1. monoclinic Mg2Hg2TeSe3 [Pm]: HSE12s (remark: doubtful: it includes the strain energy of another functional's geometry) mixing enthalpy with respect to Pmn21 MgHgTe2 and Pmn21 MgHgSe2 29.13 meV atom⁻¹